amorphous InGaZnO4 quenched at 3 K/ps, Ga atom (bonded to 5 O; 3.53 Å from the defect) at an O vacancy holding one H (charge -1; as H on metal; the missing O was bonded to 1 Ga and 3 Zn; nearest metals Zn at 2.0 Å, Ga at 2.0 Å, In at 2.1 Å, Zn at 2.8 Å and Ga at 2.9 Å) by LAK on r2SCAN geometries (remark: such values missed their lab check; a learned potential made the glass; metals trap two of the electrons, and in HSE06 such forms are almost never as stable as charge +1) -> ⁷¹Ga quadrupolar coupling constant C_Q -20.0 MHz